r2SCAN run on rhombohedral KIrS2 (R-3m), (0001) surface (remark: may be polar) finished: surface energy γ = 1.2 J/m^2
r2SCAN+rVV10 run on monoclinic NaAgCdS2 (P2/m), (1 1 1) surface finished: surface energy γ = 0.4 J/m^2
r2SCAN run on tetragonal CaAg2Cd9 (I4_1/amd), (1 0 0) surface finished: surface energy γ = 0.8 J/m^2
r2SCAN run on monoclinic Mn3Pd7 (C2/m), (2 0 -1) surface finished: surface energy γ = 1.8 J/m^2
r2SCAN run on monoclinic Cs3HSe2O8 (C2/m), (0 0 1) surface finished: surface energy γ = 0.1 J/m^2
r2SCAN run on Al8SbAs7 (F-43m), (110) surface finished: surface energy γ = 0.8 J/m^2
r2SCAN+rVV10 run on monoclinic BaSrSiS4 (P2_1/m), (1 0 -1) surface finished: surface energy γ = 0.4 J/m^2
r2SCAN+D4 run on monoclinic phosphorus (C2/m), (0 0 1) surface finished: surface energy γ = 0.1 J/m^2
r2SCAN run on Ba4Ir2O9 (P-3m1), (01-12) surface finished: surface energy γ = 0.5 J/m^2
r2SCAN+rVV10 run on monoclinic C7H4OClF (P2_1/c), (1 0 -1) surface finished: surface energy γ = 0.1 J/m^2
r2SCAN run on tetragonal BaGdCuO2(BO3) (P4bm), (1 1 1) surface (remark: may be polar) finished: surface energy γ = 1.1 J/m^2
r2SCAN run on monoclinic TiV5 (C2/m), (1 1 -1) surface finished: surface energy γ = 2.4 J/m^2
r2SCAN run on orthorhombic TbAgGa2 (Pnma), (0 1 0) surface finished: surface energy γ = 1.2 J/m^2
r2SCAN run on cubic Ti2NbPd (Fm-3m), (3 3 1) surface finished: surface energy γ = 2.2 J/m^2
r2SCAN run on rhombohedral YSc(BO3)2 (R-3), (10-17) surface (remark: perhaps lowered by a distortion) finished: surface energy γ = 1.1 J/m^2
r2SCAN run on ErCo2B2 (I4/mmm), (116) surface, no spin finished: surface energy γ = 2.4 J/m^2
r2SCAN+rVV10 run on InTeS (P21/c), (11-1) surface finished: surface energy γ = 0.3 J/m^2
r2SCAN+rVV10 run on tetragonal In2SnTe (I-42d), (2 1 1) surface finished: surface energy γ = 0.5 J/m^2
r2SCAN run on HfTi2C (Cmmm), (100) surface finished: surface energy γ = 2.0 J/m^2
r2SCAN run on cubic Fe10AlB3 (Fm-3m), (1 0 0) surface finished: surface energy γ = 2.5 J/m^2
r2SCAN run on tetragonal La5Ag3 (I4/mcm), (1 0 3) surface finished: surface energy γ = 0.8 J/m^2
r2SCAN run on orthorhombic AgSn2Te3 (Immm), (1 0 1) surface finished: surface energy γ = 0.3 J/m^2
r2SCAN run on LiSr3RuO6 (R-3c), (01-12) surface finished: surface energy γ = 1.1 J/m^2
r2SCAN+rVV10 run on tetragonal In2AlSb3 (I-4m2), (1 0 0) surface finished: surface energy γ = 0.6 J/m^2